| Compound | Symmetry | Case | Functional | Remark | Result |
|---|---|---|---|---|---|
| orthorhombic Hg₄S₃Se | Pmn2₁, #31 | - | r2SCAN+D3(BJ) | doubtful: it includes the strain energy of another functional's geometry | ΔEf -0.23 eV atom⁻¹ |
| rhombohedral Al₃Pd₄Zr | R3̄m, #166 | point defect Ta_Zr, 1/4 substitution | PBEsol | - | near-Fermi-level density of states (DOS, window half-width ≈ 0.4 eV) 0.513 states/eV per atom |
| AuCu2GaTe4 | I-42m | neutral Au interstitial, 32-atom cell, from the pure elements | optPBE-vdW | doubtful: it includes the strain energy of another functional's geometry | formation energy E_f 0.72 eV |
| Ti5Mo3 | P4/mmm | (110) surface, 11.2 Å film | PET-OMAD-S (machine-learned potential) | - | surface energy per unit area 2.06 J/m² |
| hexagonal Sn₃Co₂ (0001) surface | P6₃/mmc, #194 | 12.6 Å slab | PBEsol | - | work function φ 4.22 eV |
| HgZn3S4 | Pm | - | HSE06 | - | calculated maximum gap around the Fermi energy 2.222 eV; calculated E_LUMO − E_HOMO 2.222 eV |
| hexagonal Sc₄GaC₂Bi (112̄0) surface | P6̄m2, #187 | 8.4 Å slab | LDA | doubtful: it includes the strain energy of another functional's geometry | surface energy per unit area 1.43 J/m² |
| hexagonal Cr₂W₂CN₃ | P6̄m2, #187 | point defect Vac_C⁰, 32-atom cell, μi = μi(pure element) | optB88-vdW | doubtful: it includes the strain energy of another functional's geometry | formation energy E_f 0.57 eV |
| pyrite-type PbO2 | Pa-3 | Zn substituting for Pb, 25% Zn | r2SCAN+rVV10 | - | total spin magnetic moment of the cell 2.016 μ_B; highest spin magnetic moment among all atomic sites 0.342 μ_B |
| trigonal W₂Ta₅CN₆ | P3m1, #156 | - | WC | - | near-Fermi-level density of states (DOS, window half-width ≈ 0.4 eV) 0.307 states/eV per atom |
| monoclinic Mo₈W₃ | C2/m, #12 | point defect Ta_Mo (site 4 of 4), 1/24 substitution | r2SCAN | - | near-Fermi-level density of states (DOS, window half-width ≈ 0.4 eV) 0.520 states/eV per atom |
| orthorhombic FeTlBr₃ (001) surface | Pnma, #62 | 22.6 Å slab | optPBE-vdW | - | magnetic moment 0.80 μB per atom |
| monoclinic SnHgCu₂SeS₃ | Cm, #8 | - | PBEsol | - | atomic volume 21.7 Å^3/atom |
| orthorhombic GaNi₂La₂ (100) surface | Cmmm, #65 | 9.8 Å slab | r2SCAN | - | surface energy per unit area 1.16 J/m² |
| tetragonal Al₅Ni₂CoRu₂ | P4/mmm, #123 | point defect Fe_Ru, 1/8 substitution | GAM | - | near-Fermi-level density of states (DOS, window half-width ≈ 0.4 eV) 0.503 states/eV per atom; DOS spin polarization near EF -9.59 %; total spin magnetic moment of the cell 4.961 μ_B; highest spin magnetic moment among all atomic sites 2.563 μ_B |
| orthorhombic PbTlBr₃ (110) surface | Cmcm, #63 | 12.4 Å slab | r2SCAN | - | electron affinity (EA) 3.35 eV |